Simulation summary

Lu6Cu23 [Fm-3m, #225]
functional: DFT (r2SCAN)
volumetric mass density: 9.90 g/cm3
E_compound − E_competing phases: 24 meV/atom
E_coh per atom: 4.17 eV per atom
electronic DOS g(EF): 0.53 per eV per atom

Mg2ZnSe2S [Cc, #9]
functional: r2SCAN+rVV10
volumetric mass density: 3.57 g/cm3
E_compound − E_competing phases: 56 meV/atom
E_coh per atom: 3.58 eV per atom

UFeGa5 [P4/mmm, #123]
functional: DFT (r2SCAN)
volumetric mass density: 8.65 g/cm3
E_compound − E_competing phases: -16 meV/atom
E_coh per atom: 3.79 eV per atom
electronic DOS g(EF): 0.46 per eV per atom

Gd3CoGe2 [Pnma, #62]
functional: DFT (r2SCAN)
volumetric mass density: 8.16 g/cm3
E_compound − E_competing phases: 9 meV/atom
E_coh per atom: 4.83 eV per atom
electronic DOS g(EF): 0.40 per eV per atom

Sc3BO6 [Cmc21]
functional: DFT (r2SCAN)
volumetric mass density: 3.98 g/cm3
E_compound − E_competing phases: 59 meV/atom
E_coh per atom: 7.02 eV per atom

Cd2Zn3S5 [C2]
functional: r2SCAN+rVV10
volumetric mass density: 4.51 g/cm3
E_compound − E_competing phases: 9 meV/atom
E_coh per atom: 3.19 eV per atom

La5Pb2As [Pbam]
functional: r2SCAN+rVV10
volumetric mass density: 7.35 g/cm3
E_compound − E_competing phases: 6 meV/atom
E_coh per atom: 4.76 eV per atom
electronic DOS g(EF): 0.76 per eV per atom

Na2VO3 [C2/m, #12]
functional: r2SCAN+rVV10
volumetric mass density: 3.80 g/cm3
E_compound − E_competing phases: 56 meV/atom
E_coh per atom: 4.96 eV per atom

Ca4Bi2O9 [P-3c1, #165]
functional: r2SCAN+rVV10
volumetric mass density: 5.59 g/cm3
E_compound − E_competing phases: 14 meV/atom
E_coh per atom: 4.95 eV per atom

Pt4Cu3Si [I4/mmm]
functional: DFT (r2SCAN)
volumetric mass density: 15.45 g/cm3
E_compound − E_competing phases: 35 meV/atom
E_coh per atom: 5.25 eV per atom
electronic DOS g(EF): 0.33 per eV per atom

Pb4Zr3TiO12 [Pm, #6]
functional: DFT (r2SCAN)
volumetric mass density: 7.84 g/cm3
E_compound − E_competing phases: 31 meV/atom
E_coh per atom: 6.02 eV per atom

TiS3 [P21/m]
functional: r2SCAN+D4
volumetric mass density: 3.20 g/cm3
E_compound − E_competing phases: -21 meV/atom
experiment: density = 3.25 g/cm³ (x-ray)

Pu3O4Te [P4/mmm, #123]
functional: DFT (r2SCAN)
volumetric mass density: 10.87 g/cm3
E_compound − E_competing phases: -18 meV/atom
E_coh per atom: 6.10 eV per atom
electronic DOS g(EF): 0.77 per eV per atom

CaCuSb [P63/mmc]
functional: DFT (r2SCAN)
volumetric mass density: 5.35 g/cm3
E_compound − E_competing phases: -63 meV/atom
E_coh per atom: 3.63 eV per atom
electronic DOS g(EF): 0.02 per eV per atom

LaGeSe3 [P2_1/c, #14]
functional: DFT (r2SCAN)
volumetric mass density: 5.49 g/cm3
E_compound − E_competing phases: 0 meV/atom
E_coh per atom: 4.41 eV per atom

Cu3ZnNi4V16O48 [C2, #5]
functional: hybrid DFT (HSE06)
volumetric mass density: 3.61 g/cm3
E_compound − E_competing phases: 6 meV/atom

La4Al3O10 [I4/mmm, #139]
functional: r2SCAN+rVV10
volumetric mass density: 6.73 g/cm3
E_compound − E_competing phases: 41 meV/atom
E_coh per atom: 6.93 eV per atom
electronic DOS g(EF): 0.14 per eV per atom

WIr4 [R-3m, #166]
functional: DFT (r2SCAN)
volumetric mass density: 21.79 g/cm3
E_compound − E_competing phases: 251 meV/atom
E_coh per atom: 7.34 eV per atom
electronic DOS g(EF): 0.89 per eV per atom

(NH4)2NaGaF6 [Fm-3m, #225]
functional: r2SCAN+rVV10
volumetric mass density: 2.71 g/cm3
E_compound − E_competing phases: -10 meV/atom
E_coh per atom: 3.75 eV per atom

hexagonal Ga2S3
functional: DFT (r2SCAN)
volumetric mass density: 3.56 g/cm3
E_compound − E_competing phases: -32 meV/atom
E_coh per atom: 3.70 eV per atom
experiment: Ga2S3 (Cc): cohesive energy = 3.92 eV per atom (heats of formation); Ga2S3 (monoclinic, wurtzite superstructure, Cc): density = 3.77 g/cm³

TiNb7Si8O32 [I-42m, #121]
functional: DFT (r2SCAN)
volumetric mass density: 4.70 g/cm3
E_compound − E_competing phases: 98 meV/atom
E_coh per atom: 6.55 eV per atom
electronic DOS g(EF): 0.14 per eV per atom

ZnGaPS [Pmm2]
functional: r2SCAN+rVV10
volumetric mass density: 4.14 g/cm3
E_coh per atom: 3.49 eV per atom

ZrTiAs [Pnma, #62]
functional: r2SCAN+rVV10
volumetric mass density: 6.73 g/cm3
E_compound − E_competing phases: -84 meV/atom
E_coh per atom: 5.78 eV per atom
electronic DOS g(EF): 0.60 per eV per atom

LaRh3B2 [P6/mmm, #191]
functional: DFT-PBEsol
volumetric mass density: 9.73 g/cm3
E_compound − E_competing phases: -6 meV/atom
electronic DOS g(EF): 0.55 per eV per atom